Calculated properties

gaseous Ta(CH2SiMe3)Cl4, name: tetrachloro(trimethylsilylmethyl)tantalum | binary-encounter-Bethe (BEB) theory on Hartree-Fock orbitals with an ωB97M-V threshold (remark: not checked against measurements) | total cross section for ionization by electron impact at 12 eV: 0.226 Å² | total cross section for ionization by electron impact at 15 eV: 2.64 Å² | total cross section for ionization by electron impact at 20 eV: 9.87 Å² | total cross section for ionization by electron impact at 30 eV: 19.8 Å² | total cross section for ionization by electron impact at 50 eV: 27.9 Å² | total cross section for ionization by electron impact at 70 eV: 29.5 Å²
gaseous MoCl5(SH), name: pentachloro(sulfanyl)molybdenum | binary-encounter-Bethe (BEB) theory on G0W0 levels//ωB97X-D3(BJ) (remark: not checked against measurements) | total cross section for ionization by electron impact at 12 eV: 0.798 Å² | total cross section for ionization by electron impact at 15 eV: 4.41 Å² | total cross section for ionization by electron impact at 20 eV: 11.2 Å² | total cross section for ionization by electron impact at 30 eV: 19.6 Å² | total cross section for ionization by electron impact at 50 eV: 25.9 Å² | total cross section for ionization by electron impact at 70 eV: 26.7 Å²
gaseous MeNO2, name: nitromethane | binary-encounter-Bethe (BEB) theory on Hartree-Fock orbitals with an ωB97M-V threshold (remark: not checked against measurements) | total cross section for ionization by electron impact at 12 eV: 0.0640 Å² | total cross section for ionization by electron impact at 15 eV: 0.563 Å² | total cross section for ionization by electron impact at 20 eV: 1.57 Å² | total cross section for ionization by electron impact at 30 eV: 3.70 Å²
gaseous ZnCl2(NHMe2), name: dichloro(dimethylamine)zinc | binary-encounter-Bethe (BEB) theory on G0W0 levels//ωB97X-D3(BJ) (remark: not checked against measurements) | total cross section for ionization by electron impact at 12 eV: 0.544 Å² | total cross section for ionization by electron impact at 15 eV: 2.51 Å² | total cross section for ionization by electron impact at 20 eV: 6.21 Å² | total cross section for ionization by electron impact at 30 eV: 11.7 Å² | total cross section for ionization by electron impact at 50 eV: 16.4 Å² | total cross section for ionization by electron impact at 70 eV: 17.5 Å²